Computed values

methylated amorphous SiO2 with 2.8 Si-CH3/nm² and 1.4 OH/nm² (model of SiOCH), reaction O-[C10H23Si]* + Ru(EtCp)2 → O-Ru(EtCp)* + [C10H23Si]EtCp (Ru(EtCp)2 = bis(ethylcyclopentadienyl)ruthenium) at a full inhibitor layer of (dimethylamino)dimethyl(octyl)silane (bound by SiMe2(nOct)(NMe2) + H* → SiC10H23* + C2H7N; 0.7 per nm²), cell footprint 1.45 nm², gas pressure set to 10 Pa
functional: transition-state theory on rev-vdW-DF2//r2SCAN+rVV10
remark: not checked against measurements; a higher saddle may lie on the way; from a constrained structure, not a true saddle; one patch of a glass that a learned potential made; the slab may have a lower form; with estimated vibrations
log10 of the forward rate constant from the adsorbed state (s⁻¹) at 250 °C: -19.6